Computed values

GGA-PBEsol predicts that orthorhombic Au4Fr4SeS3 [#44] has a reciprocal of the direction-averaged inverse hole effective mass of 0.827 m₀, a highest Gamma-point phonon wavenumber of the calculated cell of 337.0 cm⁻¹ and a FrAuSe–FrAuS mixing energy (Cmcm endmembers as reference) of 0.909 meV atom⁻¹.
vdW-DF3-opt2 gives NaAgMgSnS4 [I-4] (remark: doubtful) a reciprocal of the direction-averaged inverse hole effective mass of 1.238 m₀.